| crystal | space group | case | theory | remark | result |
|---|---|---|---|---|---|
| Ge$_2$HfS$_8$Zr | #89 | N atom occupying a S lattice site, doped with 12.5% nitrogen | DFT-PBEsol | - | mean density of states in a window of roughly ±0.4 eV centred on E$_F$ 0.254 states/eV per atom |
| intermetallic Ga$_2$Al$_3$ | #12 | Sn atom occupying a Ga lattice site, sublattice concentration 1/16 | PBE+D3 | - | mean density of states in a window of roughly ±0.4 eV centred on E$_F$ 0.381 states/eV per atom |
| intermetallic Li$_2$CdPb | #225 | In atom occupying a Cd lattice site, sublattice concentration 1/8 | DFT-PBE | doubtful | mean density of states in a window of roughly ±0.4 eV centred on E$_F$ 0.295 states/eV per atom |
| C14 Ru$_2$Sc | - | Ti atom occupying a Sc lattice site, doped with 25% titanium | DFT-PBEsol | doubtful: the average over energy may be far from the value at the Fermi level itself, and can even change the other way | mean density of states in a window of roughly ±0.4 eV centred on E$_F$ 1.059 states/eV per atom |
| CHfNTi | #160 | - | DFT-PBEsol | - | mean density of states in a window of roughly ±0.4 eV centred on E$_F$ 0.291 states/eV per atom |
| intermetallic TiNb$_2$Mo$_4$ | #8 | Hf atom occupying a Nb lattice site (14-fold site), sublattice concentration 1/8 | DFT-PBE | - | mean density of states in a window of roughly ±0.4 eV centred on E$_F$ 0.844 states/eV per atom |
| ClHOTi | #25 | Te atom occupying a Cl lattice site, doped with 25% tellurium | DFT-PBEsol | - | mean density of states in a window of roughly ±0.4 eV centred on E$_F$ 0.461 states/eV per atom; near-E$_F$ spin polarization 20.62 %; net magnetic moment of the simulation cell (spin only) 4.438 Bohr magnetons; largest atomic spin magnetic moment 0.952 Bohr magnetons |
| WV6N7 | R-3 | neutral N interstitial, 28-atom cell | vdW-DF-cx | - | mean density of states in a window of roughly ±0.4 eV centred on E$_F$ 0.505 states/eV per atom |